crystal, symmetry, case, theory, remark, result
Co-Pt compound CoPt3, "R-3m, No. 166", "(11-20)-oriented surface, d_slab = 6.8 Å", DFT-r2SCAN, -, surface formation energy 2.1 J/m2
Zn4MgS4Te, "R3m, No. 160", "(11-20)-oriented surface, d_slab = 3.9 Å", DFT-PBEsol, -, VBM depth below vacuum 6.0 eV
scandium gallium nitride ScGaN2, "R-3m, No. 166", "neutral Ga-on-Sc antisite (Ga_Sc), 28-atom supercell, referenced to the pure elements", DFT (LDA), doubtful: it includes the strain energy of another functional's geometry, energy of formation 4.1 eV
OsRb2F2Cl4, "C2/m, No. 12", "neutral F interstitial (F_i), 36-atom supercell, referenced to the pure elements", r²SCAN+D3(BJ), -, energy of formation -0.5 eV
Sc4Pd5Ag, P4/mmm, "(110) surface, 9.3 Å film", DFT-PBEsol, -, surface formation energy 1.3 J/m2
In2Ga2S3Se, Cm, "sheet, 2 layers", HSE06+D3, -, computed bandgap energy 2.4 eV
nickel silicide NiSi, "Pmmn, No. 59", "substitutional Zn impurity at the Si site (Zn_Si), sublattice concentration 1/16", DFT-HSE06, -, DOS within ~0.4 eV of E_F 0.166 states/eV per atom
scandium aluminum nitride Sc7AlN8, "P2/m, No. 10", "substitutional O impurity at the N site (O_N) (site 3 of 4), sublattice concentration 1/16", MACE-MPA-0 (machine-learned potential), -, ΔE_sub -3.4 eV